First-principles data

Task: estimate the TASK on r²SCAN geometries result for hexagonal AlN (P63mc) with Sn substituting for 6.25% of the Al atoms (3.0×10²¹ cm⁻³) (neutral dopants arranged periodically, fixed undoped r2SCAN cell, without spin-orbit interaction) (remark: not checked against measurements; its carriers are neither clearly free nor bound).
Answer: theoretical mean energy of the minority-spin Sn s level in the gap (above the valence band edge) 5.26 eV, theoretical bottom of the minority-spin Sn s level in the gap (above the valence band edge) 5.06 eV, theoretical top of the minority-spin Sn s level in the gap (above the valence band edge) 5.49 eV, filling of the minority-spin Sn s level in the gap 0.0 % and share on Sn of the minority-spin Sn s level in the gap 31 %